{"compound": "CaMgTi2O6", "space_group": "Pmn21", "method": "hybrid DFT (HSE06)", "remark": "doubtful: the cell and its end members may not have kept one structure", "energy of mixing ΔE_mix (reference states: CaTiO3 and MgTiO3, both in space group Pnma) [meV atom⁻¹]": 24.90}